DFT results

| Formula | Method | m_spin(Mn) [μ_B] | measured |
|---|---|---|---|
| L10 platinum manganese | HSE06+D3 | 4.25 | ordered moment 4.3 μB (tetragonal, for Mn, 290 K) |